Calculated properties

Crystal  Space group  measured  Functional  Result
Li2ZnSi3  P3m1  -  PET-OMat-S (machine-learned potential)  average volume per atom 16 Å3/atom
Al₂CuNiPt  P3m1, No. 156  -  PBEsol  formation enthalpy -0.5 eV atom⁻¹
zincblende CdSe  -  band gap 1.7 eV (zincblende, 300 K)  HSE06@PBE  computed minimum direct band gap 1.373 eV
TlGaSe2  I4/mcm  a = 8.053, c = 6.417 Å (TlSe type, high-pressure form II, X-ray diffraction), density 6.72 g/cm³ (TlSe type, high-pressure form II, directly measured density)  r2SCAN  unit-cell parameter a 8.133 angstrom; unit-cell parameter c 6.458 angstrom; crystal density 6.718 g/cm3; mean nearest-neighbour (NN) spacing 2.637 angstrom; average distance from Ga to its 4 nearest neighbors 2.440 angstrom